Calculated properties

## GaS(001) surface [Pnnm], 10.9 Å film
HISS results
calculated band gap: 2.40 eV
experiment: bulk GaS (β): band gap = 2.5 eV (indirect)

## AlTi8Sb2(110) surface [C2/m], 11.8 Å film
HSE06 results
calculated band gap: 0.00 eV

## Sc5YS6(010) surface [C2/m], 11.0 Å film
HSE06 results
calculated band gap: 0.00 eV

## Al2Ca3Si2 [Immm]
HSE06 results
calculated band gap: 0.00 eV

## Bi2NiO6 [P42/mnm]
SOGGA results
calculated band gap: 0.00 eV

## Tl2PdF6 [Fm-3m]
HSE06 results
calculated band gap: 3.70 eV

## InLaOSe2(100) surface [P4/nmm], 8.2 Å film
HSE06 results
calculated band gap: 2.38 eV

## Pd5Co [Cmmm]
PBEsol results
calculated band gap: 0.00 eV

## Pd8Rh(110) surface [I4/mmm], 11.6 Å film
r²SCAN+SOC results
calculated band gap: 0.00 eV

## InTi4SiC2(11-20) surface [P-6m2], 7.7 Å film
r²SCAN+SOC results
calculated band gap: 0.00 eV

## ZnCu2Zr(110) surface [Fm-3m], 4.3 Å film
HSE06 results
calculated band gap: 0.00 eV

## Al2CuAgTe4(100) surface [I-42m], 6.1 Å film
HSE06 results
calculated band gap: 1.44 eV